First-principles data

| compound | symmetry | functional | p-type Fermi surface complexity factor N_v*K* at 10²⁰ cm⁻³ and 300 K |
|---|---|---|---|
| NiHf2S4 | C2/m | Boltzmann transport at a constant relaxation time (r²SCAN's bands fitted to HSE06's, with spin-orbit coupling) | 3.7 |
| AuAt | F-43m | Boltzmann transport at a constant relaxation time (r²SCAN's bands fitted to HSE06's, with spin-orbit coupling) | 1.3 |
| AgCuHgSnTe4 | I-4 | Boltzmann transport at a constant relaxation time (r²SCAN's bands fitted to HSE06's, with spin-orbit coupling) | 1.6 |
| HgTe | F-43m | Boltzmann transport at a constant relaxation time (r²SCAN's bands fitted to HSE06's, with spin-orbit coupling) | 1.3 |